Computed values

formula & space group & system & theory & result & expt. \\
\hline
ClH$_3$Li$_4$ & Pm$\bar{3}$m & - & PET-OMAD-S (machine-learned potential) & bulk modulus 33 GPa & - \\
CNTi$_2$ & R$\bar{3}$m & - & AM05 & density of states N(E) averaged over approximately E$_F$ ± 0.2 eV 0.325 states/eV per atom; Fermi velocity averaged over the Fermi surface 6.076 10⁵ m/s & - \\
B2 AgY & - & - & PBEsol & lattice parameter a 3.581 angstrom; density 7.112 g/cm³; mean nearest-neighbor separation 3.102 angstrom; average distance from Ag to its 8 nearest neighbors 3.102 angstrom & a = 3.62 Å (CsCl type, 298 K) \\
rutile iridium oxide & - & +2.4% equibiaxial strain in (001), other strain components zero & PW91 & density of states N(E) averaged over approximately E$_F$ ± 0.2 eV 0.520 states/eV per atom & - \\